Computed values

| Formula | Space group | Theory | Formation energy from the elements [eV atom⁻¹] |
|---|---|---|---|
| GaSiO3 | P-31m, No. 162 | HSE | -2.41 |